Calculated properties

At the DFT-r2SCAN level, Mo4SeTe7 [P3m1, trigonal] ((0001) in-plane biaxial strain of +1.5%, no out-of-plane cell relaxation) shows a hole effective mass (harmonic mean over directions) of 1.232 mₑ.

According to PW91, HfZrO4 [P-4m2] (remark: doubtful) has a hole effective mass (harmonic mean over directions) of 1.269 mₑ.